Computed values

We ran DFT (PBEsol) on Pt2AuAg3 (P-3m1, #164) and found that its lowest zone-center optical phonon frequency (negative if imaginary) is 60.23 cm⁻¹.